DFT results

Task: estimate the rev-vdW-DF2 result for Rh(MeCp)(chd) adsorbed on Rh(111) precovered with 10.2 H per nm² (1.57 nm² cell, chd: 1,3-cyclohexadiene) (remark: this method missed its lab check on clean surfaces).
Answer: adsorption energy, with more negative values meaning stronger binding -1.22 eV and ΔΔE_ads vs. clean surface (positive = weaker binding) 0.13 eV

Task: estimate the GGA-PBEsol result for rutile-type TiO2 with 1 Lu and 1 Ta substituted on the Ti sublattice per 16-formula-unit cell (stress-free Cm structure, most stable atomic arrangement found, ideal rutile cell setting (a ≤ b)) (remark: the same calculation in r2SCAN+rVV10 missed its lab check; the rutile cell can't hold a distortion that may lower it; functionals disagree on how polar it is; undoped rutile TiO2 comes out much too soft).
Answer: soft-mode wavenumber along a 42 cm^-1, wavenumber of the soft transverse optical phonon polarised along b 42 cm^-1, soft-mode wavenumber along c 73 cm^-1, fraction of the a-axis ionic permittivity due to the soft mode 0.20, soft-mode dielectric strength normalised to the sum over all polar phonons (E ∥ b) 0.20 and proportion of the ionic dielectric response along c arising from the soft phonon 0.12

Task: estimate the r²SCAN+rVV10 result for ZrO2:In (Pca2₁, 6.25% cation-site substitution, 1.56% of O sites vacant for charge balance) ((111) film under 0% biaxial strain, one quasirandom Zr30In2O63 supercell, lowest of the unconstrained polarization-reversal paths found, 32 f.u. reversed) (remark: not checked against measurements).
Answer: switching barrier E_b 28.5 meV per formula unit

Task: estimate the r²SCAN result for Ga hopping between interstitial positions in Ti2AlC (P63/mmc).
Answer: local magnetic moment on Ga in the transition state 0 Bohr magnetons, defect relaxation volume in the saddle-point configuration 10.7 Å3, shortest Ga-Al interatomic distance at the saddle point 2.32 Å and shortest Ga-Ti interatomic distance at the saddle point 2.61 Å

Task: estimate the HSE06 ΔSCF on r²SCAN geometries result for an Ag–Si defect pair (Ag(Zn)–Si(Zn)) in B4 ZnO (charge +1, atom: O with 1 Si at 1.66 Å and 3 Zn at 2.13 to 2.17 Å, 1.7 Å from the defect) (remark: such values missed their lab check).
Answer: change in oxygen 1s binding energy from its perfect-crystal value 1.81 eV

Q: What does r²SCAN give for O vacancy with added H near the amorphous ZrO2/amorphous Al2O3 interface (distance from interface 1 into the amorphous Al2O3: 5.2 Å) (remark: one site in one model; shallow levels aren't counted; the passivant doesn't stay bonded at the defect; a nearby site is lower; a lower state of another sort isn't counted; includes a wider rearrangement of the stack; its depth differs with its charge)?
A: The stable charge state at the VBM of amorphous ZrO2 is 3 e and the equilibrium charge state at E_F = E_C in a-ZrO2 is -1 e.

Q: What does r²SCAN give for wurtzite-structure AlN with 6.25% cation-site occupancy by silicon and 2.08% charge-compensating metal-site vacancies ((0001) film under +1% biaxial strain, one quasirandom Al44Si3N48 supercell, lowest of the unconstrained polarization-reversal paths found, 48 f.u. reversed) (remark: not checked against measurements)?
A: The switching barrier E_b is 64.4 meV per formula unit.

Q: What does r²SCAN with a full core hole give for an O atom (neighbours Ga at 1.87 Å (which has 4 O), Ga at 1.89 Å (5 O), Ga at 2.14 Å (6 O)) in amorphous oxide with a metal composition of In:Ga:Zn = 1:4:1 (defect-free, melt-quenched sample 6, broadened by 1 eV, energy scale aligned to the experimental peak of ZnO) (remark: such values missed their lab check; a learned potential made the glass)?
A: The E_onset (O K-edge, σ = 0.25 Mb) is 531.91 eV, the absorption-weighted mean photon energy ⟨E⟩ at the O K edge from 528 to 548 eV is 538.65 eV, the location of the 1st of 4 maxima in the O K-edge absorption cross-section is 533.9 eV, the O K-edge absorption peak energy (2nd of 4 peaks) is 537.7 eV, the energy of the 3rd of 4 absorption maxima at the oxygen K edge is 539.4 eV and the energy position of peak 4 of 4 in the O K-edge X-ray absorption near-edge structure is 546.5 eV.

Q: What does r²SCAN ΔSCF give for an In–Sb defect pair (In(Ge)–Sb(Ge)) in alpha-Ge (at the measured lattice, charge 0, atom: Ge with 3 Ge at 2.42 to 2.43 Å and 1 In at 2.54 Å, 2.5 Å from the defect) (remark: such values missed their lab check; one k-point can split like atoms by about 0.3 eV)?
A: The change in germanium 2p binding energy from its perfect-crystal value is -0.38 eV, the initial-state term of ΔE_B(Ge 2p) (defective minus perfect crystal) is -0.35 eV and the final-state relaxation contribution to the Ge 2p BE shift from the perfect-lattice value is -0.03 eV.

Task: estimate the GGA-PBEsol result for W-vacancy-assisted migration of W-site Ta in body-centered cubic W (path: the lowest for long-range travel) (remark: this method missed its lab check).
Answer: lowest eigenvalue of the saddle-point elastic dipole tensor relative to the orientation-averaged ground state (positive for lattice expansion) -4.9 eV, middle eigenvalue of ΔP = P_saddle − ⟨P_ground state⟩, with ⟨ ⟩ the average over orientations (positive for lattice expansion) 4.1 eV and highest principal value of the activation elastic dipole tensor (saddle point minus orientation-averaged ground state, positive for expansion) 4.9 eV

Q: What does PW6B95-D3(BJ)//ωB97X-D3(BJ) give for an intermediate of the gas-phase ligand exchange RuHF4 + BH3 → RuH2F3 + BH2F (quartet, with both the old and the new bonds) (remark: not checked against measurements)?
A: The enthalpy change from the free reactants at 298 K is -92.3 kJ mol⁻¹.

Task: estimate the PBEsol on rescaled r²SCAN geometries result for the W_Mo + O_i defect complex in Mo (Im-3m) (cell with 108 lattice sites, defect–defect distance 4.85 Å, 1 bridging host atom, O 6-fold coordinated to Mo) (remark: not checked against measurements).
Answer: pair binding energy (positive when binding is favorable) 0.005 eV

Q: What does optB88-vdW//rev-vdW-DF2 give for the reaction Ir(C2H4)2(acac)* + O* → Ir(CH3C(O)CC(CH3)O)(C2H4)2* + OH* on Ir(111) precovered with 7.4 O per nm² (1.61 nm² cell, acac: acetylacetonate) (remark: the same calculation in rev-vdW-DF2 missed its lab check on clean surfaces' barriers)?
A: The transition-state energy relative to the separately adsorbed reactants is 1.39 eV.

Q: What does DD-PBE0 give for an interstitial O2 molecule in amorphous In-Ga oxide (In:Ga = 1:5) (at a site beside a void where it rests at charge 0 as a triplet O2 molecule, with O bonded to no metal, and O bonded to no metal, Fermi level at the conduction band minimum, against O2 gas) (remark: a learned potential made the glass; not checked against measurements, and a related check on crystals missed; without dispersion; one site in one model)?
A: The energy of formation for charge state 0 is 0.64 eV, the energy of formation for charge state -1 is -1.05 eV and the energy of formation for charge state -2 is -2.18 eV.

Q: What does r²SCAN give for an O atom (bonded to 3 Ga; 3.39 Å from the defect) at an O vacancy with one H 2.3 Å away (charge -1; as H on metal; the missing O was bonded to 3 Ga; the metals nearest to the vacant site are Ga at 1.0 Å, Ga at 1.7 Å, Ga at 3.0 Å, Ga at 3.5 Å and Ga at 3.6 Å) in Ga2O3 in the amorphous state (remark: such values missed their lab check; a learned potential made the glass; metals trap two of the electrons; includes a lasting rearrangement of the glass; the sign means little, as η is near 1)?
A: The C_Q(¹⁷O) is 6.00 MHz and the asymmetry parameter η of the electric field gradient tensor is 0.91.

Q: What does r²SCAN give for an extra W atom in amorphous GeSe (charge +6, mean over cells' lowest sites) (remark: a learned potential made the glass)?
A: The q_Bader(W) is 1.06 e and the total magnetisation is 0.0 Bohr magnetons.